Computed values

Calculations on a neutral selenium vacancy in trigonal InSiSe3 (P-31m) with r2SCAN+rVV10 with the RPA's correction yield an energy of a vacancy of Se with the RPA's correction of 2.46 eV.

With r2SCAN with the RPA's correction, we obtain for a neutral selenium vacancy in orthorhombic Si2Se (Pmmn) an energy of a vacancy of Se with the RPA's correction of 2.47 eV.

Calculations on a neutral selenium vacancy in orthorhombic ZrAsSe (Immm) with r2SCAN with the RPA's correction yield an energy of a vacancy of Se with the RPA's correction of 2.95 eV.

Calculations on a neutral selenium vacancy in 1T-PtSe2 with r2SCAN+rVV10 with the RPA's correction yield an energy of a vacancy of Se with the RPA's correction of 2.15 eV.